Computed values

Compound	Space group	Case	Method	Remark	Result
amorphous InGaZnO4	-	O atom (bonded to 1 In, 1 Ga and 1 Zn; 3.27 Å from the defect) at an O vacancy (charge 0; the missing O was bonded to 2 In, 1 Ga and 1 Zn; nearest metals In at 1.8 Å, Zn at 1.9 Å, Ga at 2.2 Å, In at 2.7 Å and Zn at 3.2 Å)	HSE06 on r2SCAN geometries	such values missed their lab check; a learned potential made the glass	C_Q(¹⁷O) 4.44 MHz
a free-standing (100) film of 6 cation layers cut from antipolar orthorhombic (Pbca) ZrO2	-	indexed on a 10.1 × 5.3 × 5.1 Å cell, with 1 × (3 O replaced by 2 N) on each face per 27 Å² cell	one-shot HSE06 on r2SCAN+rVV10 orbitals and geometries	not checked against measurements	surface energy per unit area (mean of both faces, relative to the crystal and free NH3 and H2O at 0 K) 4.44 J/m2; relative energy (references: monoclinic P21/c bulk, free NH3 and free H2O, 0 K) 1291.8 meV per cation; energy of the uncleaved crystal above the bulk monoclinic phase (space group P21/c) 54.5 meV per cation; substitution energy relative to the bare film per 3 O replaced with 2 N, with NH3 as reactant and H2O as product (negative if favourable) 4.492 eV; ionisation energy change ΔIE from the bare film (bulk band-edge reference, two-face average) -1.64 eV
adsorbed HCl on tetragonal MoSi2(112) (Si termination, 14.5 O/nm² preadsorbed)	-	surface cell area 1.24 nm²	optB88-vdW//rev-vdW-DF2	the same calculation in rev-vdW-DF2 missed its lab check on clean surfaces; the surface itself rearranges; the layer has a lower arrangement that the search missed; may include a further rebuilding of the surface	adsorption energy, with more negative values meaning stronger binding -0.35 eV; change in adsorption energy relative to the clean surface (positive = weaker binding) -0.04 eV
r-TiO2 (rutile phase)	-	(100) film strained 50% of the way to the lattice of RhO2, space group Pnn2, the ideal rutile cell's axes, single domain at 0 K and fixed strain	GGA-PBEsol	the same calculation in r2SCAN+rVV10 missed its lab check; functionals disagree on whether it's polar; the cell is polar, so this may be a frozen ferroelectric's response; undoped rutile TiO2 comes out much too soft	directionally averaged static relative permittivity εr 186; static k value in the film thickness direction 200; static dielectric tensor component εaa 200; static κ along the b axis 175; static εr along c 184
bare NiSi(010), in the setting Pnma, whose b is the shortest axis	-	surface Ni atom (bonded to 5 Si, and to Ga of the adsorbate; 0.1 Å above the adsorbate-free surface's top heavy atom) beside reacted GaMe3 (split into CH3Ga (on Ni and Si) and 2 × CH3 (on Si)), coverage 0.89 per nm²	r2SCAN ΔSCF on r2SCAN+rVV10 geometries	its lab check passed, but had no case like this; the thin slab distorts; the surface is metastable, as it has a lower form; its calibration, in a metal, may not carry over; other products may be lower	Ni 2p3/2 binding energy (referenced to the Fermi level, calibrated to one measured line) 853.08 eV
cubic C	Fd-3m	point defect Os_C, ground-state structure at each charge state q	r²SCAN	one charge would lose its carrier to a band	(0/1-) acceptor level above the valence band 4.53 eV; pressure coefficient of ε(0/-1) − EV 4 meV/GPa; pressure coefficient of EC − ε(0/-1) 1 meV/GPa
H-covered Si(001)-2×1, strained by −3.0% in its plane	-	reaction Si2H6(g) + H* → SiH3* + SiH4(g) (exchange with a surface group; the molecule's Si atom gives one of its own H atoms to the leaving group, and takes the surface's) at a surface Si atom, 2.22 nm² cell	transition-state theory on ωB97M-V//r2SCAN+rVV10 with a CCSD(T) cluster correction	not checked against measurements	common logarithm of the barrier-crossing frequency per free site, in s⁻¹, from the gas at 1 Torr and 400 °C -9.6; common logarithm of the barrier-crossing frequency per free site, in s⁻¹, from the gas at 1 Torr and 600 °C -6.7; common logarithm of the barrier-crossing frequency per free site, in s⁻¹, from the gas at 1 Torr and 800 °C -4.9; common logarithm of the barrier-crossing frequency per free site, in s⁻¹, from the gas at 1 Torr and 1000 °C -3.6; lg(k/s⁻¹), adsorbed state → TS, at 400 °C -1.8; lg(k/s⁻¹), adsorbed state → TS, at 600 °C 1.6
W(110) (clean surface)	-	reaction Hf(NMe2)4 → Hf(NMe2)3* + NMe2* (Hf(NMe2)4 = tetrakis(dimethylamido)hafnium) at a full inhibitor layer of hexanethiol (bound by HexSH → C6H13S* + ½ H2; 6.1 per nm²), less one molecule per cell,, 1.48 nm² supercell	r2SCAN+rVV10	not checked against measurements; from a constrained structure, not a true saddle; the reference layer relaxed to a lower form	apparent barrier (transition state vs. separated reactants) 6.10 eV; transition-state energy relative to the adsorbed state 6.85 eV; transition-state destabilization by the inhibitor (positive if raised), inhibited minus uninhibited surface at their respective best sites 9.68 eV
amorphous 1:2:1 indium-gallium-zinc oxide	-	O atom (bonded to 3 Ga; 3.10 Å from the defect) at an O vacancy holding one H (charge -1; as H on metal; the missing O was bonded to 1 In, 1 Ga and 1 Zn; nearest metals Ga at 1.7 Å, In at 2.1 Å, Zn at 2.5 Å, Ga at 2.9 Å and Ga at 3.1 Å)	HSE06 on r2SCAN geometries	such values missed their lab check; a learned potential made the glass; it may ionize in a larger cell; metals trap two of the electrons, and in HSE06 such forms are almost never as stable as charge +1	C_Q(¹⁷O) 4.66 MHz
La-doped wurtzite AlN with La on 16.7% of cation sites	-	(0001) film, in-plane biaxial strain +2%, a single quasi-random Al40La8N48 configuration	GGA-PBEsol	not checked against measurements	low-frequency dielectric constant for E ⊥ c, clamped cell 12.29; ε33^S (static) 14.44
yttrium aluminum garnet (Al5Y3O12)	-	point defect Ti_Al, Wyckoff 16a site, 6-fold coordinated by O, mean neighbour distance 1.92 Å	DD-RSH-CAM	this method missed its lab check on levels	emission FWHM at 300 K for hole capture in charge state 0 0.79 eV
gaseous GeCl2(OMe)	-	name: dichloro(methoxo)germanium	ωB97M-V without VV10//ωB97X-D3(BJ)	not checked against measurements	mean static electronic polarizability ⟨α⟩ 11.7 Å^3
bare Ru(0001) slab	-	surface Ru atom (bonded to 9 Ru, and to Ge of the adsorbate; level with the adsorbate-free surface's top heavy atom; one of 3 alike) beside reacted GeCl4 (split into ClGe (on Ru) and 3 × Cl (on Ru)), adsorption density 0.99 nm⁻²	r2SCAN on r2SCAN+rVV10 geometries	other products may be lower	atoms-in-molecules (AIM) charge on Ru in the ground state -0.10 e; Bader charge of Ru with the core hole (hole charge included) -0.39 e; range (max − min) of Ru 3d5/2 shifts over like atoms in the initial-state approximation 0.07 eV
cubic Nb	Im-3m	freestanding [110]-oriented nanowire, 0.83 nm in diameter,, temperature 300 K, axial current flow, 14 atoms in the 1D unit cell	PBEsol + non-self-consistent spin-orbit coupling on rescaled r2SCAN geometries	not checked against measurements; functionals differ widely on its moments; run without spin, though it may be magnetic	ballistic conductance 5.68 G₀; specific ballistic conductance Gb/A 0.824 ×10¹⁵ S/m²; ballistic conductance per unit area relative to bulk 0.431; relative conductivity σ/σ_bulk (constant-τ approximation, same τ for both) 0.245
Rh(acac)2* + H* → Rh(acac)* + Hacac* on Rh(111)	-	Hacac: acetylacetone (enol), acac: acetylacetonate	optB88-vdW//rev-vdW-DF2	this method puts whole depositions too far uphill	ΔrE for separately adsorbed species 0.89 eV
individual Mo ad-atom on Mo(110) whose topmost layer has one in four atoms replaced by Au	-	-	transition-state theory on RPBE with r2SCAN+rVV10's prefactor	not checked against measurements; a lower route may have been missed; the adatom is metastable, as it's lower once it enters or rearranges the surface; the added element's arrangement is assumed	single-path hopping rate in the most favourable direction at 25 °C 8.7e-09 s⁻¹; single-path hopping rate in the most favourable direction at 100 °C 0.00011 s⁻¹; single-path hopping rate in the most favourable direction at 250 °C 5.6 s⁻¹; single-path hopping rate in the most favourable direction at 400 °C 2200 s⁻¹
bare TiSi2 (C54) (001)	-	MoO2Cl2 adsorbed on a full inhibitor layer of (dimethylamino)trimethylsilane (bound by SiMe3(NMe2) → SiC3H9* + C2H6N*; 1.3 per nm²), 1.57 nm² supercell	r2SCAN+rVV10	the slab has a lower form	closest approach of the molecule's Mo to any surface Si atom 2.40 Å; closest approach of the molecule's O to any surface Ti atom 1.85 Å; elevation of the precursor's Mo above the highest non-hydrogen atom of the undisturbed layer -1.5 Å; net molecular charge in the adsorbed state (Bader partitioning) -2.50 e
amorphous indium zinc oxide with an atomic In:Zn ratio of 1:1	-	O atom (bonded to 1 In and 2 Zn; 3.95 Å from the defect) at interstitial H (charge -1; as a hydroxyl; nearest metals Zn at 2.7 Å, In at 2.7 Å, In at 2.8 Å, Zn at 2.8 Å and In at 3.0 Å)	LAK on r2SCAN geometries	such values missed their lab check; a learned potential made the glass; it may ionize in a larger cell; metals trap two of the electrons, and in HSE06 such forms are almost never as stable as charge +1; includes a lasting rearrangement of the glass	C_Q(¹⁷O) 3.11 MHz
hydroxylated α-Al2O3(0001), with 15.3 bridging OH per nm²	-	gain peak (mostly the O-H stretch of hydrogen-bonded OH bonded to two Al; the higher in wavenumber of 2 such) in the infrared difference spectrum (after less before, reacting groups only, field normal to the surface, 20 cm-1 line width) of the step O-H* + O-MoF5* → (O)2MoF4* + HF (earlier: MoF6 binds at O-H and loses F as HF), 1.4 nm² cell	r2SCAN+rVV10	not checked against measurements; the product may have lower forms	IR band strength gained per cell, quoted for a single line with the same peak height 34 km/mol
B-Ta2O5	C2/c	Ru on Ta's site	r²SCAN	the spin is unsure	number of unpaired spins in charge state -3 0.0; m_loc(Ru), q = +2, PAW-sphere projection 0.57 μB; m_loc(Ru), q = +1, PAW-sphere projection 1.27 μB; m_loc(Ru), q = 0, PAW-sphere projection 1.93 μB; m_loc(Ru), q = -1, PAW-sphere projection 1.42 μB; m_loc(Ru), q = -2, PAW-sphere projection 0.82 μB
the reaction CHNH2* → CNH2* + H* on Ni(111)	-	-	optB88-vdW//rev-vdW-DF2	the same calculation in rev-vdW-DF2 missed its lab check	intrinsic activation energy of the surface step, from the adsorbed reactant 0.23 eV
F interstitial in amorphous In-Ga-Zn-O (In:Ga:Zn = 2:1:2)	-	fluoride site at q = -1, F–In bond lengths 2.13 and 2.32 Å, Fermi level at the CBM, referenced to ½F2	HISS	a learned potential made the glass; not checked against measurements; one site in one model	E_f (q = -1) -3.68 eV
AlF3(ads) on Al3Ta(110) with Al termination	-	-	rev-vdW-DF2	this method missed its lab check on binding energies	ΔG_ads (harmonic approximation, 200 °C, 10 Pa) -1.12 eV; ΔG_ads (harmonic approximation, 300 °C, 10 Pa) -0.86 eV; ΔG_ads (harmonic approximation, 400 °C, 10 Pa) -0.61 eV
reactant adduct in the vapor-phase ligand-exchange step AlF3 + Si2H6 → AlHF2 + SiH3SiH2F	-	total electron spin 0	PBE0-D3(BJ)//ωB97X-D3(BJ)	not checked against measurements	enthalpy at 298 K with respect to the infinitely separated reactants -40.7 kJ mol⁻¹